Computed values

Within GLLB-SC, cubic spinel CdIn₂O₄ (ε_biax = -2% in the (110) plane) is found to have a theoretical energy gap of 2.6 eV. Within SevenNet-l3i5 (machine-learned potential), Pb₂TiTaO₆ (No. 123) (-1% uniaxial strain parallel to [100]) is found to have a ΔE vs. the undeformed cell of 1.082 meV per atom and an axial stress under uniaxial loading (tensile positive) of -2.667 GPa. Within MACE-MPA-0 (machine-learned potential), Mg₂ScAl₃O₈ (No. 166) is found to have a V/N of 10 A^3/atom. Within DFT-PBEsol, Be₂CuH₆ (No. 21) is found to have a theoretical energy gap of 0.0 eV.